DFT results

1. β-silicon nitride, Hf-on-Si substitution adjacent to an Al-on-Si substitution, charge 0, spin 1/2, about Cs symmetry, nucleus: Al with 4 N at 1.79 to 1.86 Å, part of the defect, 1.86 Å from the atom with the most spin: HSE06 (remark: the isotropic part lacks core polarization) ²⁷Al principal hyperfine constant A_ii (smallest in magnitude) -19.1 MHz, principal ²⁷Al hyperfine coupling of second-largest magnitude -20.9 MHz, largest-magnitude principal component of A(²⁷Al) -21.0 MHz
2. aluminum nitride, Si-on-Al substitution adjacent to a Ca-on-Al substitution, charge +1, spin 1/2, about C1 symmetry, nucleus: Al with 4 N at 1.86 to 1.94 Å, 1.94 Å from the atom with the most spin: HSE06 (remark: the isotropic part lacks core polarization) ²⁷Al principal hyperfine constant A_ii (smallest in magnitude) -19.7 MHz, principal ²⁷Al hyperfine coupling of second-largest magnitude -22.1 MHz, largest-magnitude principal component of A(²⁷Al) -23.0 MHz
3. corundum (alumina), Ta-on-Al substitution, charge 0, spin 1, about C3 symmetry, nucleus: Al with 6 O at 1.84 to 2.00 Å, 3.5 Å from the atom with the most spin, mean of 3 alike: HSE06 (remark: the isotropic part lacks core polarization) ²⁷Al principal hyperfine constant A_ii (smallest in magnitude) 8.82 MHz, principal ²⁷Al hyperfine coupling of second-largest magnitude 8.89 MHz, largest-magnitude principal component of A(²⁷Al) 11.2 MHz
4. HfZrO4 (Pc), Al on Hf's site next to Al on Hf's site, polar orthorhombic phase, Hf and Zr in alternate (001) planes, charge -1, spin 1/2, about C1 symmetry, nucleus: Al with 6 O at 1.86 to 2.03 Å, part of the defect, 1.86 Å from the atom with the most spin: HSE06 (remark: this charge is never the stable one; the isotropic part lacks core polarization) ²⁷Al principal hyperfine constant A_ii (smallest in magnitude) -28.2 MHz, principal ²⁷Al hyperfine coupling of second-largest magnitude -32.1 MHz, largest-magnitude principal component of A(²⁷Al) -32.3 MHz